Computed values

r2SCAN+rVV10 gives the reaction O-H* + MoO2Cl2 → O-MoO2Cl* + HCl at a full inhibitor layer of pinacolborane (bound by HBpin + H* → BC6H12O2* + H2; 2.8 per nm²) on amorphous SiO2 with 4.1 OH per nm² (1.45 nm² cell) (remark: one patch of a glass that a learned potential made; the reference layer relaxed to a lower form; the slab has a lower form) a reacting H-Cl distance at the transition state of 1.38 Å, a reacting Mo-O distance at the transition state of 2.02 Å, a reacting O-H distance at the transition state of 1.45 Å and a reacting Mo-Cl distance at the transition state of 2.63 Å.